r2SCAN+rVV10, for the best-conducting or the mean polarisation gives ordered Na₁.₅Li₀.₅F [R-3m] a first plasmon energy Ep (best-conducting or mean polarisation) of 4.10 eV.

r2SCAN, for the best-conducting or the mean polarisation predicts that IrMg₂Li [Fm-3m] (remark: above a zero of ε1 at 0.93 eV that is too damped to count) has a first plasmon energy Ep (best-conducting or mean polarisation) of 5.84 eV.

r2SCAN+rVV10, for the best-conducting or the mean polarisation gives Bi₇PdNa₈Sb₂ [P4/mmm] a first plasmon energy Ep (best-conducting or mean polarisation) of 3.66 eV.

r2SCAN+rVV10, for the best-conducting or the mean polarisation predicts that ZnPtLu [Pnma] (remark: above a zero of ε1 at 3.45 eV that is too damped to count) has a first plasmon energy Ep (best-conducting or mean polarisation) of 14.56 eV.

r2SCAN+rVV10, for the best-conducting or the mean polarisation predicts that Ti₃BeN₄ [R3m] has a first plasmon energy Ep (best-conducting or mean polarisation) of 1.95 eV.

r2SCAN, for the best-conducting or the mean polarisation predicts that LiMgSn4 [I4/mcm] has a first plasmon energy Ep (best-conducting or mean polarisation) of 14.12 eV.

r2SCAN, for the best-conducting or the mean polarisation predicts that Mg₆SrSi₄ [R-3c] (remark: above a zero of ε1 at 1.11 eV that is too damped to count) has a first plasmon energy Ep (best-conducting or mean polarisation) of 13.25 eV.

r2SCAN+rVV10, for the best-conducting or the mean polarisation predicts that Rb2TlPo6 [I4/mmm] has a first plasmon energy Ep (best-conducting or mean polarisation) of 5.16 eV.

r2SCAN+rVV10, for the best-conducting or the mean polarisation gives Y₅C₃ [R-3m] a first plasmon energy Ep (best-conducting or mean polarisation) of 12.59 eV.

PBEsol, for the best-conducting or the mean polarisation predicts that Li₄KSb₄ [Immm] (wavelength: 633, thickness: 10) has a first plasmon energy Ep (best-conducting or mean polarisation) of 12.56 eV.

r2SCAN, for the best-conducting or the mean polarisation gives Lu₂CaC₆ [I4/mmm] a first plasmon energy Ep (best-conducting or mean polarisation) of 2.69 eV.

r2SCAN, for the best-conducting or the mean polarisation gives ordered SrMg₁.₅Hg₀.₅ [R-3m] a first plasmon energy Ep (best-conducting or mean polarisation) of 9.81 eV.

r2SCAN+D3, for the best-conducting or the mean polarisation gives barium pernitride [P4₂/mnm] a first plasmon energy Ep (best-conducting or mean polarisation) of 2.33 eV.

PBEsol, for the best-conducting or the mean polarisation predicts that Hf₂CaN₃ [P6₃/mmc] (wavelength: 633, thickness: 10) has a first plasmon energy Ep (best-conducting or mean polarisation) of 14.46 eV and a photon energy at which the interband ε2 reaches 1 for the best-conducting or the mean polarization of 0.77 eV.

r2SCAN+rVV10, for the best-conducting or the mean polarisation gives BaSi₃ [P6₃/mmc] a first plasmon energy Ep (best-conducting or mean polarisation) of 12.39 eV.

r2SCAN+rVV10, for the best-conducting or the mean polarisation predicts that EuGe2-type barium disilicide (remark: above a zero of ε1 at 0.98 eV that is too damped to count) has a first plasmon energy Ep (best-conducting or mean polarisation) of 11.77 eV.

r2SCAN, for the best-conducting or the mean polarisation gives Al₂Ga₂Ba [I4/mmm] (remark: above a zero of ε1 at 1.16 eV that is too damped to count) a first plasmon energy Ep (best-conducting or mean polarisation) of 12.32 eV.

r2SCAN, for the best-conducting or the mean polarisation predicts that PdV₂ [P4/nmm] has a first plasmon energy Ep (best-conducting or mean polarisation) of 10.97 eV.

r2SCAN, for the best-conducting or the mean polarisation gives Ag₂Sb₄Te₃ [P-3m1] a first plasmon energy Ep (best-conducting or mean polarisation) of 16.61 eV.

r2SCAN, for the best-conducting or the mean polarisation gives Pt₂CsP₂ [I4/mmm] a first plasmon energy Ep (best-conducting or mean polarisation) of 1.96 eV.

r2SCAN, for the best-conducting or the mean polarisation predicts that Mg6Ti2SiC [P3m1] has a first plasmon energy Ep (best-conducting or mean polarisation) of 13.10 eV.

r2SCAN, for the best-conducting or the mean polarisation gives Mg2RhPdSb2 [P-4m2] a first plasmon energy Ep (best-conducting or mean polarisation) of 2.40 eV.

PBEsol, for the best-conducting or the mean polarisation predicts that Th₂SiP [R-3m] (wavelength: 633, thickness: 10) (remark: above a zero of ε1 at 0.87 eV that is too damped to count) has a first plasmon energy Ep (best-conducting or mean polarisation) of 14.96 eV.

r2SCAN, for the best-conducting or the mean polarisation predicts that YCu [Pm-3m] (remark: above a zero of ε1 at 2.17 eV that is too damped to count) has a first plasmon energy Ep (best-conducting or mean polarisation) of 10.34 eV.